We ran r2SCAN meta-GGA on neutral antisite calcium on the palladium sublattice (Ca$_\text{Pd}$) (5-fold site) in Ca$_2$PtPd$_3$Ga$_4$ in P-4m2 (30-atom cell, from the pure elements) (remark: doubtful: it includes the strain energy of another functional's geometry) and found that its E$_{form}$ is 2.76 eV.
When SrInAlTe$_4$ in P4/nbm is calculated with GGA-PBEsol (remark: without LO-TO splitting), the highest-frequency Γ mode without LO–TO splitting is 316 cm^-1.
We ran GGA-PBEsol on a neutral Sn interstitial in ZrMn6GaSn5 in P-6m2 (39-atom cell) (remark: doubtful) and found that its total spin moment per cell is 36.45 μ_B.
When Pt substituting for Co in Co2AlSi2 in P-3m1 (1 in 12) is calculated with r2SCAN meta-GGA, the near-Fermi-level density of states (DOS, window half-width ≈ 0.4 eV) is 0.274 states/eV per atom.
We ran r²SCAN+rVV10 on In substituting for Cd in CsMg2Cd2As3 in Pmmm (1 in 8) (remark: doubtful: it includes the strain energy of another functional's geometry) and found that its substitution energy is 0.65 eV.
We ran v2-sregTM on a (100) thin film of MgHfZn (about 8 Å thick, with In for the outermost Mg) and found that its near-Fermi-level density of states (DOS, window half-width ≈ 0.2 eV) is 0.751 states/eV per atom.
When the (11-20) face of PbVAsO$_6$ in P312 (7.5 Å film) is calculated with DFT-LDA (remark: doubtful: it includes the strain energy of another functional's geometry), the surface energy per unit area is 0.80 J m-2.
We ran HSE06 hybrid DFT on Mn$_5$Os in P1 (remark: doubtful: it relaxed to a cell whose proportions differ from the given one's by over 8%) and found that its theoretical band gap is 0.00 eV.
We ran PBEsol+DMFT on titanium at the cadmium position (Ti$_\text{Cd}$) in wurtzite cadmium selenide in P6$_3$mc (25% Ti) and found that its long-time d-shell moment in the paramagnet (maximum over sites) is 1.944 μ_B and its largest instantaneous d-shell moment m$_{inst}$ is 2.115 μ_B.
When HfZr$_2$ZnP in Cmc2$_1$ is calculated with rVV10+SOC (remark: doubtful: it relaxed to a cell whose proportions differ from the given one's by over 8%), the mean atomic volume is 20.2 Å³ per atom.
We ran HSE06 hybrid DFT on a neutral Cd vacancy (site 1 of 2) in MgCd3O4 in Cmmm (32-atom cell, from the pure elements) (remark: doubtful: it includes the strain energy of another functional's geometry) and found that its E$_{form}$ is 4.57 eV.
When the (110) surface of Pd5Ag4Zn in P4/mmm (4.0 Å film) is calculated with r²SCAN+D3(BJ)-ATM, the near-Fermi-level density of states (DOS, window half-width ≈ 0.2 eV) is 0.471 states/eV per atom.
We ran r²SCAN+rVV10 on HfZr$_2$N$_3$ in P-6m2 and found that its near-Fermi-level density of states (DOS, window half-width ≈ 0.4 eV) is 0.236 states/eV per atom.
When neutral antisite Co on the Sr sublattice in CoO<sub>6</sub>ReSr<sub>2</sub> in P2<sub>1</sub>/c, monoclinic (40-atom supercell, referenced to the pure elements) is calculated with r2SCAN meta-GGA (remark: not the ground state; doubtful), the E$_{form}$ is 5.86 eV.
When Ba$_2$Ag$_2$Zn$_4$GaPb in C2 is calculated with GGA-PBEsol, the ΔH$_f$ is -0.25 eV/atom.
We ran r2SCAN meta-GGA on a neutral selenium monovacancy (V$_\text{Se}$) in a sheet of HfSeHBr (36-atom cell, from the pure elements) and found that its E$_{form}$ is 3.33 eV.
When a (001) thin film of Mg$_3$PdIn (about 9 Å thick (on the ordered crystal's own axes), with Al for the outermost In) is calculated with HSE06 hybrid DFT (remark: doubtful), the near-Fermi-level density of states (DOS, window half-width ≈ 0.2 eV) is 0.417 states/eV per atom.
We ran optB86b-vdW on a neutral S-on-Se antisite (site 3 of 4) in Zn3SSe2 in Cm (36-atom cell, from the pure elements) (remark: doubtful: it includes the strain energy of another functional's geometry) and found that its E$_{form}$ is -0.41 eV.
We ran GGA-PBEsol on the (100) face of TiNi$_8$ in I4/mmm (7.4 Å film) and found that its surface energy per unit area is 2.87 J m-2.
We ran GGA-PBEsol on ordered Ba$_{1.5}$Sr$_{0.5}$Pt$_4$GeSb$_3$ in Fmm2 and found that its mean atomic volume is 22.6 Å³ per atom.
We ran optB88-vdW on indium at the cadmium position (In$_\text{Cd}$) (site 2 of 2) in Cd$_2$AlBiO$_6$ in R3 (1 in 8) (remark: doubtful: it includes the strain energy of another functional's geometry) and found that its substitution energy is -1.35 eV.
When the (11-20) surface of HfZrSbAs in P-3m1 (9.7 Å film) is calculated with r2SCAN meta-GGA, the near-Fermi-level density of states (DOS, window half-width ≈ 0.2 eV) is 0.449 states/eV per atom.
We ran MS-PBEl on W2ReMoSn2 in Cmcm and found that its theoretical band gap is 0.00 eV.
When Na substituting for Ta in M-type GdTaO4 in C2/c (1 in 4) is calculated with HSE06 hybrid DFT (remark: doubtful: it includes the strain energy of another functional's geometry), the substitution energy is 14.60 eV.